First-principles data

Si dangling bond (backed by two O and one Si) with added Br near the interface of SiO2 on Si(110), 1.4 Å into the a-SiO₂ from interface 1
functional: r2SCAN
remark: one site in one model; shallow levels aren't counted; a lower structure may be missing
stable defect charge state q from VBM to CBM of Si: 0.00 e

Si on Hf's site near the interface of HfO2/SiO2 on Si(001), a-SiO₂, 0.2 Å from interface 3, the 2nd SiO₂/HfO₂ interface, site with 6 O neighbours
functional: TASK
remark: one site in one model; shallow levels aren't counted
stable defect charge state q from VBM to CBM of Si: 0.00 e